| formula | case | theory | remark | result |
|---|---|---|---|---|
| amorphous In-Ga-Zn oxide (In:Ga:Zn = 2:1:2) | Zn atom (neighbours O at 2.03, 2.05, 2.06 and 2.09 Å; nearest metal In at 2.97 Å; 2.15 Å from the defect) at an O vacancy (charge +1; the missing O was bonded to 2 Ga and 1 Zn; nearest metals Ga at 1.6 Å, Zn at 2.2 Å, Ga at 2.7 Å, Zn at 2.9 Å and Ga at 3.4 Å) | LAK on r2SCAN geometries | a learned potential made the glass; this form is never the stable one in HSE06 | integrated s spin density within the atom's PAW sphere 0.007 electrons; p-projected spin density integrated over the atomic PAW sphere 0.012 electrons; d contribution to the atomic spin moment inside the PAW sphere 0.015 electrons |
| hydroxylated α-cristobalite SiO2(101) (single silanols, 4.9 OH/nm²) | loss peak (mostly the O-H stretch of OH bonded to Si; the lower in wavenumber of 2 such) in the infrared difference spectrum (after less before, reacting groups only, field normal to the surface, 20 cm-1 line width) of the step O-SiH2I* + H2O → O-SiH2(OH)* + HI (earlier: SiH2I2 binds at O-H and loses I as HI), 1.6 nm² cell | r2SCAN+rVV10 | such values missed their lab check in r2SCAN+rVV10; the product may have lower forms | harmonic vibrational frequency 3694 cm-1 |
| gaseous Ba(OH)⁺ | singlet, cation of: hydroxobarium | ωB97X-D3(BJ) | - | R_Ba–O 2.117 Å |
| Si(100)-(2×1):H with one H bonded to each Si of every dimer | band of the bend of SiH bonded to three Si (2 modes per cell) at the reacting site after the step Si-H* + MoO2Cl2 → Si-MoO2Cl* + HCl, 1.2 nm² cell | rev-vdW-DF2 | the product may have lower forms | intensity-weighted mean harmonic frequency 591 cm-1 |
| one Ni atom on free-standing monolayer 1H-MoTe2 with one Mo vacancy | - | rev-vdW-DF2 on r2SCAN+rVV10 geometries | the same calculation in r2SCAN+rVV10 missed its lab check | E_bind at the most favourable binding site, free-atom reference, positive when bound 6.48 eV; penetration transition-state energy vs. free atom -6.32 eV |
| OsS⁻ formation by electron attachment to gas-phase OsS2 with loss of a neutral sulfur atom | - | ωB97M-V//ωB97X-D3(BJ) | not checked against measurements | thermochemical threshold at 0 K 2.45 eV |
| two-atom system of uncharged Na and Hf in free space | lowest electronic state found | scalar-relativistic r2SCAN | - | ε_HOMO(R = 0.25 Å) -3.71 eV; ε_HOMO(R = 0.3 Å) -3.07 eV; ε_HOMO(R = 0.35 Å) -2.94 eV; ε_HOMO(R = 0.4 Å) -2.87 eV; ε_HOMO(R = 0.45 Å) -2.83 eV; ε_HOMO(R = 0.5 Å) -2.81 eV |
| H/ML-MoS2 at 11.5 H per nm² | reaction H(g) → H(surface), 1.40 nm² cell | r2SCAN+rVV10 | not checked against measurements; a rebuilt layer, which a real surface needn't reach | average reaction energy from zero to this coverage -1.48 eV |
| Cl-terminated Si(001)-(2×1) | reaction SiH4(g) + Cl* → H* + SiH3Cl(g) (exchange with a surface group; the two bonds swap partners) at a surface Ge atom next to Si, 2.36 nm² cell | RPBE//r2SCAN+rVV10 | not checked against measurements; other bonds change too | reaction energy after desorption of the gaseous product, relative to the separated reactants -0.37 eV; reaction energy to the adsorbed product state, referenced to the separated reactants, before desorption 0.68 eV |
| amorphous In-Ga-Zn oxide (In:Ga:Zn = 1:2:1) | O atom (bonded to 1 In and 2 Ga; 3.86 Å from the defect) at interstitial H (charge +1; as a hydroxyl; nearest metals In at 2.7 Å, Ga at 2.9 Å, In at 2.9 Å, Ga at 3.2 Å and Ga at 3.3 Å) | LAK on r2SCAN geometries | such values missed their lab check; a learned potential made the glass; includes a lasting rearrangement of the glass | ¹⁷O quadrupole coupling C_Q (eQV_zz/h) 4.59 MHz |
| Nb_ads on Si-terminated C40-NbSi2(10-11) | top atoms shifted to the lowest form found in the cut's own cell | PBEsol | not checked against measurements; its lowest form is Nb on Si's site plus Si adatom; this form of the face wouldn't be stable in equilibrium | 300 °C effective formation energy referred to the bulk crystal at stoichiometry 1.05 eV |
| gas-phase reaction TiMe(NMe2)3 → TiMe(NMe2)2 + NMe2 | - | CCSD(T)//PBE0-D3(BJ) | not checked against measurements | bond dissociation enthalpy, ΔH_298 362.1 kJ/mol |
| Lu-doped layered hexagonal GaN (8.33% of cation sites, layers held flat) | clamped to the wurtzite phase's (0001) plane at +2% biaxial strain, one quasi-random Ga44Lu4N48 cell | r2SCAN+rVV10 | - | mean Bader net atomic charge on gallium 1.69 e; mean Bader net atomic charge on lutetium 1.96 e; mean Bader net atomic charge on nitrogen -1.72 e |
| HfO2:Cr (Pca2₁, 6.25% cation-site substitution, 1.56% of O sites vacant for charge balance) | stress-free, one quasi-random Hf30Cr2O63 cell | r2SCAN+rVV10 | - | unit-cell volume per cation site 32.90 Å3; d_polar, anion average, referenced to fluorite sites 0.265 Å; total magnetic moment of the cell (spin only, ferromagnetic initialization) 6 Bohr magnetons |
| gaseous ZnEt(py) | name: ethyl(pyridine)zinc | ωB97M-V//ωB97X-D3(BJ) | not checked against measurements | adiabatic ionisation energy 4.67 eV |
| Hf/N-terminated HfN(100) with adsorbed CH | - | rev-vdW-DF2 | the program warned about an electronic state | net Bader charge of the adsorbate -0.58 e; work-function difference between the surface with and without the adsorbate, one adsorbate per 1.03 nm² 0.14 eV; ω_max of the adsorbate (harmonic) 2864 cm-1 |
| an O vacancy with added N near the interface of amorphous HfO2 on amorphous In3GaZn2O8 | 0.5 Å into the amorphous In3GaZn2O8 from interface 2 | TASK | one site in one model; shallow levels aren't counted; includes a wider rearrangement of the stack | energetically favored charge state with the Fermi level at the top of the valence band of amorphous In3GaZn2O8 3 e; equilibrium defect charge in the n-type limit, E_F = E_C of amorphous In3GaZn2O8 -1 e |
| gaseous IrCl3(NH2) | name: amidotrichloroiridium | binary-encounter-Bethe (BEB) theory on Hartree-Fock orbitals with an ωB97M-V threshold | not checked against measurements; Hartree-Fock's electronic state may differ from DFT's | maximum total electron-impact ionization cross section 16.2 Å²; E(σ_max) for electron-impact ionization 75 eV |
| amorphous In-Ga-Zn oxide (In:Ga:Zn = 2:2:1) | O atom (of a hydroxyl; neighbours In at 2.24 Å (which has 5 O), In at 2.25 Å (6 O), In at 2.37 Å (6 O); H at 0.993 Å; 0.99 Å from the defect) at interstitial H (charge -1; as a hydroxyl; nearest metals In at 2.6 Å, In at 2.8 Å, In at 2.9 Å, Ga at 3.0 Å and In at 3.1 Å) | r2SCAN | not checked against measurements; a learned potential made the glass; the structure isn't a minimum in HSE06; metals trap two of the electrons, and in HSE06 such forms are almost never as stable as charge +1; includes a lasting rearrangement of the glass; without the cell's charged background, about 0.2 eV higher per unit of positive charge; with the core hole its sign may differ | initial-state contribution to the O 1s binding energy shift from the average over O atoms in the defect-free film 0.65 eV; O 1s BE shift (initial state only, same atom, defective minus pristine) 1.09 eV |
| reaction Mo(N(CH3)2)4(g) + 4 O2(g) → Mo(s) + 8 CO(g) + 12 H2(g) + 2 N2(g) | - | RPBE//rev-vdW-DF2 | this method missed its lab check, putting depositions too far uphill | ΔE_el for the reaction -4.85 eV; Gibbs free energy of reaction at 200 °C and 1 bar partial pressure of each gas -18.62 eV; Gibbs free energy of reaction at 300 °C and 1 bar partial pressure of each gas -20.91 eV; Gibbs free energy of reaction at 400 °C and 1 bar partial pressure of each gas -23.21 eV |
| V_O with added S near the a-Al2O3/a-In3GaZn2O8 interface | 0.4 Å into the amorphous In3GaZn2O8 from interface 1 | HSE06 | one site in one model; this method missed its lab check | isotropic S-33 hyperfine coupling constant of the atom with the largest spin density, charge state +1 31.7 MHz |
| Hf0.5Zr0.5O2:Ca (Pca2₁, 6.25% cation-site substitution, 3.12% of O sites vacant for charge balance) | (111) film at +2% biaxial strain, one quasi-random Hf15Zr15Ca2O62 cell | r2SCAN+rVV10 | - | average dynamical charge of Ca, Born (transverse) 2.52 e; average dynamical charge of Hf, Born (transverse) 5.18 e; average dynamical charge of Zr, Born (transverse) 5.27 e; average dynamical charge of O, Born (transverse) -2.61 e |
| protonolysis reaction TiBr4(g) + HI(g) → TiBr3I(g) + HBr(g) | - | ωB97M-V//ωB97X-D3(BJ) | - | Eckart tunneling correction factor for the highest transition state at 100 °C 1.2; Eckart tunneling correction factor for the highest transition state at 200 °C 1.1; Eckart tunneling correction factor for the highest transition state at 300 °C 1.1; Eckart tunneling correction factor for the highest transition state at 400 °C 1.1 |
| free-standing (100) slab of antipolar orthorhombic (Pbca) Hf0.5Zr0.5O2 with 2 cation layers | indexed on a 10.0 × 5.2 × 5.1 Å cell, Hf and Zr in alternate planes, bare | HSE06 on r2SCAN+rVV10 geometries | not checked against measurements | surface energy σ (mean of both faces) 1.67 J m⁻²; E_rel (reference: bulk monoclinic P21/c) 1440.6 meV per cation; energy of the parent bulk crystal relative to the bulk monoclinic (P21/c) phase 55.4 meV per cation; abs. face-to-face vacuum-level offset 0.00 eV |